Calculated properties

Within rev-vdW-DF2//r2SCAN+rVV10, the etch step (*O)3SiF + HF(g) + NH3(g) → (*O)2SiF2 + *OH + NH3(g) (HF breaking the Si-O back bond, with NH3 as the proton's relay) on α-cristobalite SiO$_{2}$(101) with 4.9 NH$_{2}$ per nm² (1.63 nm² slab model) (remark: r2SCAN+rVV10 missed its lab check on barriers; a better way to the gas may need less; the surface is metastable, as it has a lower form) is found to have an overall barrier (largest rise from any state to a later one, desorption included) of 1.29 eV. Within HSE06 on r2SCAN geometries, an O atom (bonded to 1 In and 3 Ga; to 1 In and 2 Ga without the defect; 2.50 Å from the defect) at an O vacancy holding one H (charge +1; as H on metal; the missing O was bonded to 3 Ga; nearest metals Ga at 1.7 Å, Ga at 1.9 Å, Ga at 2.2 Å, In at 3.2 Å and Ga at 3.7 Å) in amorphous In-Ga-O with In:Ga = 1:2 (remark: such values missed their lab check; a learned potential made the glass; includes a lasting rearrangement of the glass) is found to have a quadrupole coupling C_Q of ¹⁷O of 2.18 MHz. Within r2SCAN+rVV10, an isolated V adatom on single-layer MoSe$_{2}$ is found to have a distance to the nearest Se atom (at the easiest hop's saddle) of 2.47 Å, a height above the clean surface's outermost atom (at the easiest hop's saddle) of 1.75 Å, a Bader charge (at the easiest hop's saddle) of 0.69 e and a magnitude of its Hirshfeld spin moment (at the easiest hop's saddle) of 3.74 μB. The complex formed by a Nb atom occupying a Zr lattice site and an O-site vacancy in monoclinic zirconium oxide (charge +1, on the O site with 3 Zr at 2.05 to 2.16 Å, atom: O with 1 Nb at 1.90 Å and 2 Zr at 2.15 to 2.28 Å, 1.9 Å from the defect) was studied in r2SCAN ΔSCF (remark: such values missed their lab check), where its core-level O 1s binding-energy shift (relative to the same site in the perfect crystal) equals 0.73 eV, its core-level O 1s binding-energy shift (relative to the mean over O's sites in the perfect crystal) equals 0.50 eV, its initial-state part of the O 1s shift (relative to the same site in the perfect crystal) equals 0.93 eV and its final-state (screening) part of the O 1s shift (relative to the same site in the perfect crystal) equals -0.20 eV. a slab model of the orthorhombic Pca21 Hf$_{0.5}$Zr$_{0.5}$O$_{2}$ (111) surface (free-standing, 6 cation layers) (polar axis c, Hf and Zr in alternate planes, 1×2 cell, with 2 × (OH⁻ added on the positive face and H⁺ added on the negative face), doped with 1 Si for Hf per 91 Å² cell, dopants in the outermost cation layer at the polarization's negative face) was studied in PBEsol on r2SCAN+rVV10 geometries (remark: the same calculation in r2SCAN+rVV10 missed its lab check), where its segregation energy from the film's middle (negative if favorable) equals -1.353 eV per Si. The reaction TiH2* + 2 F* → Ti vacancy + TiH2F2(g) at a top Ti atom (originally bonded to 4 O and 2 F) on fluorinated anatase TiO2(101), with 10.3 F per nm² (1.16 nm² cell) was studied in RPBE//r2SCAN+rVV10 (remark: not checked against measurements; a state may be metastable), where its desorption energy of the etch product equals 2.17 eV. the dissociation of adsorbed Al(CH$_{3}$)$_{3}$ into adsorbed Al(CH$_{3}$)$_{2}$ and CH$_{3}$ on the Al/Ir-terminated IrAl(110) surface bearing 9.8 F atoms per nm² (lateral cell area: 1.02 nm²) was studied in r2SCAN+rVV10//rev-vdW-DF2 (remark: this method puts whole depositions too far uphill; the surface itself rearranges; the layer rearranges into a higher form than its reference, and a lower one may exist; an adsorbed state may be short-lived; it may split as it lands; the layer has a lower arrangement that the search missed; the search may have missed a lower arrangement of the layer; may include a further rebuilding of the surface), where its reaction energy (each species adsorbed separately) equals -0.34 eV. one Cs atom on free-standing monolayer 1H-TaS2 with O in place of one S of the upper face (where it lands from below) was studied in rev-vdW-DF2, where its Bader charge of Cs equals 0.89 e, its Hirshfeld moment of Cs equals 0.00 μB, its net spin moment equals 0.0 μB and its shortest Cs-S distance equals 3.31 Å. The band of the C-H stretch of CH3 bonded to Ru and Si (the 2nd highest in wavenumber of 3 such; one mode per cell) at the reacting site before the step Cl* + SiMe3* → SiMe3Cl (earlier: SiMe3Cl dissociates at its bond to Cl) on bare Ru(0001) (1.0 nm² cell) was studied in DFT-PBEsol (remark: not checked against measurements), where its infrared intensity (per cell, field normal to the surface) equals 0.3 km/mol. a zinc adatom on titanium (0001) was studied in DFT-PBEsol (remark: the same calculation in r2SCAN+rVV10 missed its lab check on metal adatoms; the program warned about an electronic state), where its adsorption energy from the free atom (negative if bound) equals -1.865 eV. Within DFT-r2SCAN, an O atom (bonded to 3 Ga; 3.98 Å from the defect) at interstitial H (charge +1; as a hydroxyl; nearest metals Zn at 2.4 Å, Ga at 2.5 Å, Zn at 2.6 Å, Ga at 2.6 Å and Zn at 2.8 Å) in amorphous Ga-Zn-O with Ga:Zn = 1:5 (remark: such values missed their lab check; a learned potential made the glass) is found to have a quadrupole coupling C_Q of ¹⁷O of 4.36 MHz and a field-gradient asymmetry η of 0.44. Within r2SCAN+rVV10, the reaction O-In(NMe2)2* + H2O → O-In(NMe2)(OH)* + HNMe2 (co-reactant's ligand exchange; following O-H* + In(NMe2)3 → O-In(NMe2)2* + HNMe2; the grafted In is bonded to one O and two OH of the surface) on hydroxyl-terminated β-Ga$_{2}$O$_{3}$(010), 5.8 terminal OH and 5.8 bridging OH per nm² (lateral cell area of 1.37 nm²) (remark: the saddle covers only a later part of the step) is found to have a H-N distance at the transition state (a bond that the reaction forms) of 1.04 Å, a In-O distance at the transition state (a bond that the reaction forms) of 2.74 Å, a O-H distance at the transition state (a bond that the reaction breaks) of 1.80 Å, a In-N distance at the transition state (a bond that the reaction breaks) of 2.28 Å and a lower bound on the transition state's imaginary frequency of 37 cm-1. SnS-type SnGeS$_{2}$ monolayer, GeS side up and SnS side down (after relaxation of an initially polar structure) was studied in DFT-PBEsol (remark: not checked against measurements), where its calculated band gap equals 1.26 eV. One impact of a neutral 15 eV Ar atom on reconstructed a-Al$_{2}$O$_{3}$ surface with F (along the surface normal, aimed 0.1 Å off the outermost atom (F), line of flight 0.07 Å from F located 1.3 Å above the top and 0.98 Å from Al at the top, substrate at 0 K) was studied in r2SCAN molecular dynamics (remark: not checked against measurements; the total energy wasn't well conserved; one trajectory, not a mean; a learned potential made the glass), where its kinetic energy of the reflected Ar equals 0.31 eV and its share of its energy that the reflected Ar keeps equals 2.0 %. Within r2SCAN on HSE06 geometries, Ca on Ga's site next to In on Ga's site in wurtzite GaN in P63mc (charge 0, spin 1/2, about C1 symmetry, nucleus: Ga with 4 N at 1.93 to 1.95 Å, 4.66 Å from the atom with the most spin) is found to have a quadrupole coupling eQVzz/h of ⁶⁹Ga of -5.01 MHz and a net spin on the atom (in its Voronoi cell) of 0.003 electrons. InGaZnO4 (R3m) with La on 6.25% of the Zn sites (7.7×10²⁰ cm⁻³) (crystal with Ga and Zn in separate layers, periodic array of neutral dopants, at the undoped r2SCAN lattice, no spin-orbit coupling) was studied in TASK on r2SCAN geometries (remark: the same calculation in HSE06 missed its lab check), where its rise of the absorption edge (undoped host with as many electrons in rigid bands) equals 0.922 eV, its optical effective mass (undoped host with as many electrons in rigid bands) equals 0.402 m_e and its unscreened plasma energy (undoped host with as many electrons in rigid bands) equals 1.62 eV. a 2-atom Sb cluster on the bare RuAl(110) surface (most stable structure located, not reacted with the substrate) was studied in r2SCAN+rVV10 (remark: this method missed its lab check; the program warned about an electronic state; the slab's magnetism may be an artefact), where its binding energy per atom against isolated adatoms (positive if bound) equals 0.01 eV, its energy to detach one atom as an isolated adatom equals 0.03 eV and its binding energy per atom against free atoms (positive if bound) equals 4.36 eV. the B-on-Si substitutional center near the interface of SiO$_{2}$ with the polar basal planes of 4H-SiC (interface 2: SiO$_{2}$ on C-face 4H-SiC(000$\bar{1}$), depth in SiC: 1.5 Å, nearest neighbors of site: 4 C) was studied in TASK (remark: one site in one model; shallow levels aren't counted), where its stable charge with the Fermi level at the VBM of 4H-SiC equals 1 e and its stable charge with the Fermi level at the CBM of 4H-SiC equals -1 e. The band of the bend of OH bonded to three Hf (mixed with the twist of NH2 bonded to two Hf; the lower in wavenumber of 2 such; one mode per cell) at the reacting site after the step N-H* + HfCl4 → N-HfCl3* + HCl on aminated monoclinic HfO$_{2}$(001) covered with bridging NH$_{2}$ (3.8 per nm²) and bridging OH (3.8 per nm²) (A$_{cell}$ = 1.1 nm²) was studied in r2SCAN+rVV10 (remark: the product may have lower forms), where its share of the named motion in the band equals 45 %. Within r2SCAN molecular dynamics, the recoil ejection of H from the surface of (100) silicon substrate, originally bare with buckled dimers in a p(2×2) pattern, that has taken up 1.7 × 10¹⁴ H atoms cm⁻² (outward normal impulse on an outermost hydrogen atom bound to 1 surface silicon atom, recoil energy 3.689 eV, one trajectory in a 1.18 nm² simulation cell at 0 K) is found to have a force pulling the H back (at 2.14 fs) of 2.90 eV/Å, a force pulling the H back (at 4.95 fs) of 2.35 eV/Å, a force pulling the H back (at 9.16 fs) of 0.80 eV/Å and a force pulling the H back (at 15.16 fs) of 0.33 eV/Å. An O atom (bonded to 2 In and 1 Ga; 2.98 Å from the defect) at an O vacancy (charge 0; the missing O was bonded to 2 In and 2 Ga; nearest metals Ga at 1.5 Å, Ga at 1.7 Å, In at 2.5 Å, In at 2.7 Å and In at 3.6 Å) in amorphous In-Ga-O with In:Ga = 3:1 was studied in DFT-r2SCAN (remark: such values missed their lab check; a learned potential made the glass), where its quadrupole coupling C_Q of ¹⁷O equals 5.28 MHz and its field-gradient asymmetry η equals 0.41. An O atom (neighbours Ga at 1.84 Å (which has 4 O), Ga at 2.08 Å (5 O), In at 2.18 Å (6 O)) in amorphous oxide with a metal composition of In:Ga:Zn = 1:3:2 (defect-free, melt-quenched sample 6, broadened by 1 eV, energy scale aligned to the experimental peak of ZnO) was studied in r2SCAN with half a core hole (remark: such values missed their lab check; a learned potential made the glass), where its onset of the O K-edge absorption (where the cross-section reaches 0.25 Mb) equals 532.16 eV, its centroid of the O K-edge absorption (over 528 to 548 eV) equals 538.54 eV, its peak energy of the O K-edge absorption (1st of 2 peaks) equals 535.0 eV and its peak energy of the O K-edge absorption (2nd of 2 peaks) equals 540.3 eV. The etch step (*Ge)2(*SiH)Ge• + CCl4(g) → (*Ge)2(*SiH)GeCl + CCl3(g) (the dangling bond taking Cl from CCl4) on Si$_{0.5}$Ge$_{0.5}$(100)-2×1 with one H saturating the dangling bond of each dimer atom (1.22 nm² slab model) was studied in HSE06-D3(BJ)//r2SCAN+rVV10 (remark: its k-points omit Γ, so the gap may be too wide; one random arrangement of the alloy), where its calculated gap of the thin slab with its surface states (before the step) equals 1.24 eV, its highest occupied level of the slab (before the step, relative to vacuum) equals -5.15 eV, its lowest unoccupied level of the slab (before the step, relative to vacuum) equals -3.92 eV, its calculated gap of the thin slab with its surface states (at the transition state) equals 1.05 eV, its calculated gap of the thin slab with its surface states (after the step, with any gaseous product gone) equals 2.05 eV and its highest occupied level of the slab (after the step, with any gaseous product gone, relative to vacuum) equals -5.60 eV. Within transition-state theory on RPBE with rev-vdW-DF2's prefactor, a single adsorbed indium atom on bare (0001)-oriented theta-TaN terminated by its tantalum plane (remark: the same calculation in r2SCAN+rVV10 missed its lab check on barriers; only a scale, as the barrier is under 3 kT) is found to have a rate per path of hopping in the easiest direction (25 °C) of 1e+11 s⁻¹, a rate per path of hopping in the easiest direction (100 °C) of 1.7e+11 s⁻¹, a rate per path of hopping in the easiest direction (250 °C) of 3.1e+11 s⁻¹ and a rate per path of hopping in the easiest direction (400 °C) of 4.3e+11 s⁻¹.